First-principles data

Sc3IrAu2 [P4/mmm] / DFT (r2SCAN) / ε1 at 633 nm: -4.0 / imaginary permittivity ε″ at 633 nm: 6.8
Mn2FeB2 [P4/mbm] / DFT (r2SCAN) / ε1 at 633 nm: -5.6 / imaginary permittivity ε″ at 633 nm: 23
Ca2Ag7Al12 [P-6] / DFT (r2SCAN) / ε1 at 633 nm: -8.3 / imaginary permittivity ε″ at 633 nm: 28
Nb₂WMo₂ [Cmcm] / DFT (r2SCAN) / ε1 at 633 nm: -4.4 / imaginary permittivity ε″ at 633 nm: 25
La₃MgPt₂AuIn₂ [Amm2] / DFT (r2SCAN) / ε1 at 633 nm: -2.9 / imaginary permittivity ε″ at 633 nm: 17
Mg₂Cu₃Au₄ [C2/m] / DFT (r2SCAN) / ε1 at 633 nm: -15 / imaginary permittivity ε″ at 633 nm: 6.0
Ti₄PdCu [P4/mmm] / DFT (r2SCAN) / ε1 at 633 nm: -3.6 / imaginary permittivity ε″ at 633 nm: 33
Ga4Al2Sn [P-1] / DFT (r2SCAN) / ε1 at 633 nm: -52 / imaginary permittivity ε″ at 633 nm: 29
Sr₂PdPt₃As₄ [P-4m2] / DFT (r2SCAN) / ε1 at 633 nm: -6.2 / imaginary permittivity ε″ at 633 nm: 9.5
RhPt₃Bi₄ [P2/m] / DFT (r2SCAN) / ε1 at 633 nm: -14 / imaginary permittivity ε″ at 633 nm: 19
Sr₂PtAu₃ [Pmm2] / DFT (r2SCAN) / ε1 at 633 nm: 2.1 / imaginary permittivity ε″ at 633 nm: 10
Ca2Pd6B [P4/mmm] / DFT (r2SCAN) / ε1 at 633 nm: -0.86 / imaginary permittivity ε″ at 633 nm: 21
SrBi2Cu2O4Se2 [I4/mmm] / r²SCAN+rVV10 / ε1 at 633 nm: 4.0 / imaginary permittivity ε″ at 633 nm: 1.0
RhCuGe [P4/nmm] / DFT (r2SCAN) / ε1 at 633 nm: 5.7 / imaginary permittivity ε″ at 633 nm: 28
Mn₂Co₆C [Fm-3m] / DFT (r2SCAN) / ε1 at 633 nm: 5.5 / imaginary permittivity ε″ at 633 nm: 20
Sc₆P₂O [P2₁/c] / DFT (r2SCAN) / ε1 at 633 nm: -0.03 / imaginary permittivity ε″ at 633 nm: 12
La₆CoZn₂ [P-62m] / DFT (r2SCAN) / ε1 at 633 nm: -14 / imaginary permittivity ε″ at 633 nm: 24
V₂Ir₅Pt [Amm2] / DFT (r2SCAN) / ε1 at 633 nm: 15 / imaginary permittivity ε″ at 633 nm: 53
BaY₄Al₅ [P4/mmm] / DFT (r2SCAN) / ε1 at 633 nm: -2.3 / imaginary permittivity ε″ at 633 nm: 27
NbCo2Pd [P4/mmm] / DFT (r2SCAN) / ε1 at 633 nm: 6.1 / imaginary permittivity ε″ at 633 nm: 54
La₃Pt₂Ga₄ [C2/m] / DFT (r2SCAN) / ε1 at 633 nm: -2.6 / imaginary permittivity ε″ at 633 nm: 20
Ta₃CS₃ [P2₁/m] / DFT (r2SCAN) / ε1 at 633 nm: 9.8 / imaginary permittivity ε″ at 633 nm: 19
Ca3ScGa4 [P4/mmm] / DFT (r2SCAN) / ε1 at 633 nm: -4.7 / imaginary permittivity ε″ at 633 nm: 17
Ag₃Zn₇Al [P3m1] / DFT (r2SCAN) / ε1 at 633 nm: -26 / imaginary permittivity ε″ at 633 nm: 25